First-principles data

Formula, Case, Method, Remark, "E_seg (vs. film center, < 0 favorable) [eV per Sr]"
freestanding (111)-oriented monoclinic Hf₀.₅Zr₀.₅O₂ (P21/c) thin film with a thickness of 6 cation layers, "alternating Hf and Zr planes, bare slab, 1 Sr replacing Hf plus 1 O vacancy per 49 Å² in-plane cell, dopants one cation layer below the surface", r²SCAN+rVV10, this method missed its lab check, -1.227